crystal & space group & method & remark & result \\
\hline
Sr$_{2}$Ca$_{3}$As$_{3}$ & P6$_{3}$/mcm & r²SCAN+rVV10 & the magnetic order is undecided & maximum on-site magnetic moment 0.06 μ_B; saturation magnetic polarisation J$_{s}$ 0.05 T; unsigned degree of spin polarisation at E$_{F}$ 4 % \\
Na$_{7}$Be$_{8}$MnSiO$_{4}$(AsO$_{4}$)$_{7}$ & P1 & r2SCAN & the magnetic order is undecided & maximum on-site magnetic moment 4.17 μ_B; saturation magnetic polarisation J$_{s}$ 0.09 T; lowest energy among non-FM spin configurations, referenced to FM 0.0 meV per magnetic atom \\